Simulation summary

transition-state theory on optB88-vdW//r²SCAN+rVV10 predicts that tricarbonyl(2,3-dimethylbutadiene)ruthenium adsorbed on Ru(0001)-(2×2)-O (0.25 ML, hcp sites) (slab cell with a surface area of 1.01 nm²) (remark: not checked against measurements) has an Arrhenius desorption activation energy of the intact molecule at 250 °C of 2.79 eV, a log10 of the rate coefficient for molecular desorption in s⁻¹ at 150 °C of -11.5, a log10 of the rate coefficient for molecular desorption in s⁻¹ at 250 °C of -5.1, a log10 of the rate coefficient for molecular desorption in s⁻¹ at 350 °C of -0.8 and a log10 of the rate coefficient for molecular desorption in s⁻¹ at 450 °C of 2.3.

r²SCAN+rVV10 predicts that the reaction Ta(NMe2)5 → C10H29N5Ta* + H* (by C-H scission; Ta(NMe2)5 = pentakis(dimethylamido)tantalum) on clean (0001) facet of Co (slab cell with a surface area of 0.84 nm²) (remark: crowded by its periodic images) has a Bader charge of the reacting Co atom at the transition state of 0.04 e, a Bader charge of the reacting C atom at the transition state of 0.55 e and a Bader charge of the reacting H atom at the transition state of -0.27 e.

transition-state theory on ωB97M(2)//PBE0-D3(BJ) predicts that the gas-phase reaction SbH2Br → SbH + HBr (remark: not checked against measurements; the products need a change of spin) has a log10 k_uni (s⁻¹) in the high-pressure limit at 200 °C of -10.3, a log10 k_uni (s⁻¹) in the high-pressure limit at 300 °C of -6.0 and a log10 k_uni (s⁻¹) in the high-pressure limit at 400 °C of -3.1.

r²SCAN+rVV10//rev-vdW-DF2 predicts that an adlayer of MeCp on Al/Sc-terminated Al3Sc(111) (lateral cell area: 2.03 nm²) (remark: not checked against measurements) has an E_f per adsorbate at 0.5 nm⁻² (average, referenced to CH4(g) and H2(g)) of 5.69 eV, an E_f per adsorbate at 1.0 nm⁻² (average, referenced to CH4(g) and H2(g)) of 5.75 eV, an E_f per adsorbate at 1.5 nm⁻² (average, referenced to CH4(g) and H2(g)) of 5.80 eV and an E_f per adsorbate at 2.0 nm⁻² (average, referenced to CH4(g) and H2(g)) of 5.88 eV.

PBEsol gives the asymmetric 46.4° grain boundary (12 -11 5)/(16 -3 -5) (Σ29) in fcc Cu (remark: not checked against measurements) an interfacial energy of the grain boundary of 0.95 J/m2.

r2SCAN predicts that La-doped polar orthorhombic Hf0.5Zr0.5O2 (Pca2₁) with La on 6.25% of cation sites and charge-compensating vacancies on 1.56% of O sites (biaxially strained (-2%) (001) film, one Hf15Zr15La2O63 special quasi-random supercell, monodomain state, direction 1 the long axis and direction 3 the polar axis, with P measured from fluorite) (remark: not checked against measurements) has an elastic stiffness constant C44 of 86 GPa, an elastic stiffness constant C55 of 83 GPa and an elastic stiffness constant C66 of 127 GPa.

rev-vdW-DF2 gives CH3CH adsorbate on Mo3Si(110), Si-terminated a total net Bader charge summed over the adsorbate atoms of -0.90 e, a Δφ on adsorption at 1.35 nm² per adsorbate of -0.07 eV and a highest harmonic vibrational frequency of the adsorbate of 2958 1/cm.

r²SCAN+rVV10 gives the reaction Si-N + NH3 → Si-NH2 + H-N of one molecule with one Si-N bond in Hf2Si2O5N2 in the amorphous state (one typical site, r(Si–N) = 1.7 Å, CN of attacked Si = 2 O + 2 N, CN of leaving N = 3 Si, θ(Si–N–Si) = 122°, 123° from the reacting bond) (remark: this method missed its lab check on reaction energies; a learned potential made the glass; other bonds change too; the search is unsure in glasses with a metal; the attacked bond doesn't fully break) a net reaction energy E_rxn (reference: molecule in vacuum and empty glass matrix, negative values favorable) of 0.83 eV.

r2SCAN gives an O atom (bonded to 3 Ga at 1.85 to 1.99 Å) (the higher in coupling of 2 such) in amorphous InGaZnO_x (In/Ga/Zn molar ratio 2/2/1) (pristine structure from quench run 7) (remark: such values missed their lab check; a learned potential made the glass) a ¹⁷O quadrupolar coupling constant C_Q of 5.71 MHz and a quadrupolar asymmetry parameter ηQ of 0.43.

HSE06 on r²SCAN geometries gives a Zn atom (with a share of the trapped electrons; neighbours O at 1.94, 1.96 and 2.03 Å; nearest metal In at 2.64 Å; 2.23 Å from the defect) at an O vacancy (charge 0; the missing O was bonded to 2 In and 2 Zn; nearest metals In at 1.4 Å, Zn at 2.2 Å, Zn at 2.6 Å, Zn at 2.6 Å and In at 2.7 Å) in amorphous InGaZnO_x (In/Ga/Zn molar ratio 5/1/6) (remark: such values missed their lab check; a learned potential made the glass) a zinc-67 quadrupolar coupling C_Q of -17.6 MHz and a quadrupolar asymmetry parameter ηQ of 0.49.

PBE0-D3(BJ)//ωB97X-D3(BJ) gives the gas-phase ion-pair formation e⁻ + Si(allyl)Me3 → SiMe3⁺ + allyl⁻ + e⁻ (remark: not checked against measurements) a 0 K thermochemical limit for the reaction of 8.91 eV.

ωB97X-D3(BJ) predicts that gaseous Hf(EtCp)(NMe2)3 (name: tris(dimethylamido)(ethylcyclopentadienyl)hafnium) has a vibrational zero-point energy of 10.561 eV.

ωB97M-V//ωB97X-D3(BJ) predicts that the dissociation of Ti(O)H⁻ into TiO⁻ and H in the gas phase (remark: not checked against measurements) has a ΔE_diss(0 K) of 2.49 eV.

ωB97M-V//ωB97X-D3(BJ) gives the appearance of H⁺ from gaseous SnHBr2 under electron impact (co-products: SnBr2 + 2 e⁻) (remark: not checked against measurements) a 0 K thermochemical limit for the reaction of 14.57 eV.

ωB97M-V//ωB97X-D3(BJ) predicts that gaseous ZrMe3 (name: trimethylzirconium) has a positive-ion energy change on relaxing from the neutral's geometry of -0.23 eV and an anion relaxation energy (E_relaxed − E_neutral geometry) of -0.08 eV.

rev-vdW-DF2//r²SCAN+rVV10 gives the reaction [C4H9S]* + HfCl4 → Cl* + [C4H9S]HfCl3 at a full inhibitor layer of butanethiol (bound by BuSH → C4H9S* + H*; 4.4 per nm²), less one molecule per cell, on bare NiSi(010) slab cut from the Pnma cell with b as its shortest edge (slab cell with a surface area of 1.13 nm²) (remark: not checked against measurements; the reference layer relaxed to a lower form; the separated products may be too high; the slab has a lower form) an overall energy change of reaction from isolated reactants to isolated products of 1.03 eV.

PBE0-D3(BJ) predicts that gaseous GeH4 has a molecular dipole moment of 0.00 D, a HOMO level of -9.63 eV, a calculated HOMO–LUMO gap of 9.37 eV, a ZPE of 77.8 kJ mol⁻¹, an absolute entropy at 298 K (standard state) of 217 J/(mol K) and a strongest infrared absorption peak, harmonic wavenumber of 2170 1/cm.

LAK on r²SCAN geometries gives an O atom (bonded to 2 In and 2 Ga; to 2 In and 1 Ga without the defect; 3.41 Å from the defect) at an O vacancy (charge 0; the missing O was bonded to 1 In, 1 Ga and 1 Zn; nearest metals Ga at 1.5 Å, In at 1.7 Å, Zn at 2.3 Å, In at 3.2 Å and Zn at 3.4 Å) in amorphous InGaZnO_x (In/Ga/Zn molar ratio 4/2/3) (remark: such values missed their lab check; a learned potential made the glass) a ¹⁷O quadrupolar coupling constant C_Q of 2.29 MHz.

r²SCAN on PBEsol geometries predicts that sulfur interstitial at a 71° mixed dislocation with Burgers vector b = 1/2⟨111⟩ in cubic Mo in Im-3m (Burgers vector b = 1/2⟨111⟩, ξ = ⟨111⟩, glide on (110), linear defect density of 1 per 8.1 Å) (remark: this method missed its lab check in other metals) has a dislocation binding energy Eb (Eb > 0 means attraction) of 4.81 eV.

r2SCAN gives an O atom (bonded to 4 Zn; 3.24 Å from the defect) at interstitial H (charge -1; as a hydroxyl; nearest metals Zn at 2.3 Å, Zn at 2.4 Å, Ga at 2.5 Å, Zn at 2.5 Å and Zn at 2.6 Å) in Ga-Zn-O in the amorphous phase (Ga:Zn at. ratio 1:5) (remark: not checked against measurements; a learned potential made the glass; it may ionize in a larger cell; metals trap two of the electrons, and in HSE06 such forms are almost never as stable as charge +1; includes a lasting rearrangement of the glass; without the cell's charged background, about 0.2 eV higher per unit of positive charge; with the core hole its sign may differ) an O 1s binding energy shift in the initial-state approximation, relative to the O mean in the pristine film of 0.14 eV and an initial-state ΔBE(O 1s) vs. the same atom without the defect of -0.23 eV.

PBEsol gives the Cd impurity on the (111) surface of cubic Pd in Fm-3m (Cd dopant occupying a surface Pd lattice site at the step foot, one dopant per 8.2 Å step length, non-reconstructed (332) vicinal slab, 12.7 Å terraces, close-packed B-step with a triangular microfacet) (remark: converged only to about 0.04 eV) a change in work function (Φ − Φ_clean) of 0.01 eV.

PBEsol predicts that the band of the antisymmetric Zr-Cl stretch of Cl bonded to Zr (one mode per cell) at the reacting site after the step Hf-O-H* + ZrCl4 → Hf-O-ZrCl3* + HCl (earlier: HfCl4 binds at O-H and loses Cl as HCl, then H2O replaces the grafted group's Cl with OH, releasing HCl (three times)) on α-cristobalite SiO2(101) with 4.9 single silanols per nm² (1.6 nm² cell) (remark: the product may have lower forms) has a mean bond length ⟨r⟩ of the stretching bonds of 2.340 Å.

r²SCAN on r²SCAN+rVV10 geometries predicts that wurtzite AlN with Mg replacing Al at the 180° domain wall on (11-20) (armchair 180° wall, charge state -1, A = 107 Å² per defect, wall moved as a whole and held flat) (remark: not checked against measurements) has an Eb of the pristine domain wall (same wall area) of 2.048 eV.

r²SCAN-D4//ωB97X-D3(BJ) gives the gas-phase ion-pair formation e⁻ + APTES → CH3CH2OSi(OCH2CH3)CH2CH2CH2NH2⁺ (rearranged) + OEt⁻ + e⁻ (parent molecule: (3-aminopropyl)triethoxysilane) (remark: not checked against measurements) a 0 K thermochemical limit for the reaction of 7.11 eV.

PBEsol on r²SCAN+rVV10 geometries gives a free-standing (011) slab of monoclinic (P21/c) HfO2 with 8 cation layers (O-to-N exchange at 3:2, 1× per face per 37 Å² cell) (remark: not checked against measurements) a surface formation energy (mean of both faces, relative to the crystal and free NH3 and H2O at 0 K) of 3.62 J/m2, a formation energy relative to bulk monoclinic P21/c and gas-phase NH3 and H2O at 0 K of 1054.1 meV per cation, a ΔE per 3 O → 2 N substitution (vs. bare film, NH3 in, H2O out, negative if favorable) of 4.631 eV and a magnitude of the vacuum potential step across the slab of 0.00 eV.

a collision-limit estimate on ωB97M-V//PBE0-D3(BJ) predicts that the gas-phase reaction BMe2Br → BMeBr + Me (remark: not checked against measurements) has a log10 of an upper bound on the high-pressure rate constant in s⁻¹ at 200 °C of -30.6, a log10 of an upper bound on the high-pressure rate constant in s⁻¹ at 300 °C of -22.0 and a log10 of an upper bound on the high-pressure rate constant in s⁻¹ at 400 °C of -16.0.

r²SCAN+rVV10 gives the reaction Si-H + NH3 → Si-NH2 + H2 of one molecule with one Si-H bond in amorphous Si44N62H26 (a model of SiN:H at 20 at.% H concentration) (at one 1.49 Å bond picked for a low product, with the attacked Si bonded to 1 H and 3 N, and the leaving H to 1 Si, in the product) (remark: the glass is a bond-switching model; other bonds change too) a net charge on the attacked Si by Bader partitioning of 3.08 e and a net Bader charge on the reacting molecule's N of -1.66 e.

LC-ωPBE-D3(BJ)/SMD//B3LYP-D4 gives the aqueous cleavage of the Si-H bond of Si(OSiH3)(SiH3)(OH)-H (a cluster model of silicon with oxygen) by HF2⁻ (microsolvated by 3 extra waters, 1 mol/L etchant, associative route) (remark: this method missed its lab check) a Gibbs energy of activation at 25 °C taken as the largest increase from the reactants or any preceding minimum of 53.0 kJ mol⁻¹ and a log₁₀(k_TST/s⁻¹) per bond (25 °C, [etchant] = 1 M) of 3.5.

r²SCAN+rVV10 predicts that initially bare Si0.5Ge0.5(100), with buckled dimers (p(2×2)), after adsorbing 16.3 F per nm² (1.23 nm² cell) (remark: a rebuilt layer, which a real surface needn't reach; one random arrangement of the alloy) has a back-bond scission count per cell of 15.

CCSD(T)//ωB97X-D3(BJ) predicts that the gas-phase dissociative electron attachment e⁻ + TaMe3 → TaMe2 + CH3⁻ (remark: not checked against measurements; a ground state's spin is unsure; spin-contaminated) has a 0 K thermochemical limit for the reaction of 3.05 eV.

transition-state theory with Eckart tunneling on ωB97M-V//ωB97X-D3(BJ) predicts that the gas-phase oxidative addition MoCp2 + SiH2Cl2 → MoH(SiHCl2)Cp2 (remark: this method missed its lab check on rates; needs a change of spin, so may be far slower; may be far slower at low pressure) has a decadic logarithm of the infinite-pressure rate coefficient in cm³ s⁻¹ molecule⁻¹ for the triplet route at 100 °C of -17.4, a decadic logarithm of the infinite-pressure rate coefficient in cm³ s⁻¹ molecule⁻¹ for the triplet route at 200 °C of -17.0, a decadic logarithm of the infinite-pressure rate coefficient in cm³ s⁻¹ molecule⁻¹ for the triplet route at 300 °C of -16.6 and a decadic logarithm of the infinite-pressure rate coefficient in cm³ s⁻¹ molecule⁻¹ for the triplet route at 400 °C of -16.3.

ωB97M-V/C-PCM//B3LYP-D4 predicts that the aqueous cleavage of the Ge-Ge bond of GeH(GeH3)(SiH3)-GeH3 (a cluster model of SiGe) by HF2⁻ (3 further explicit waters, etchant at 1 mol/L, direct path with no adduct) (remark: this method missed its lab check; the change with temperature is unreliable; ωB97M-V's barriers for Ge and SiGe are far above those from measured etch rates) has a log₁₀(k_TST/s⁻¹) per bond (80 °C, [etchant] = 1 M) of -11.8.